crystal & space group & case & method & computed bandgap energy [eV] \\
\hline
SrRuIrGa2 & I-4m2 & (100) surface, 6.4 Å film & HSE03 & 0.0 \\
orthorhombic Sr2AlInBi4 & Pmma & - & TM & 0.0 \\
tetragonal HfNi2Si2 & P4/nmm & - & HSE06 & 0.0 \\
Zr4TiIn5 & P4/mmm & (110) surface, 4.4 Å film & r2SCAN+SOC & 0.0 \\
Pd8AuSn2 & Immm & (001) surface, 12.0 Å film & rev-vdW-DF2 & 0.0 \\
orthorhombic MnGaB(1 1 0) surface & Cmmm & 11.1 Å slab & HSE06 & 0.0 \\
orthorhombic CdHg2S3(1 0 0) surface & Imm2 & 4.1 Å slab & HSE06 & 2.3 \\
tetragonal CoSn2(1 0 0) surface & I4/mcm & 6.3 Å slab & r2SCAN+rVV10 & 0.0 \\
orthorhombic CaScNi2Al4(0 1 0) surface & Amm2 & 4.0 Å slab & r²SCAN & 0.0 \\
damiaoite (PtIn2) & - & (3 1 1) facet, 7.7 Å slab & r²SCAN & 0.0 \\
hexagonal Hf3PtCu2Zn3 & P-62m & - & r2SCAN+SOC & 0.0 \\
Ba2SO5 & C2 & - & HSE06 & 3.3 \\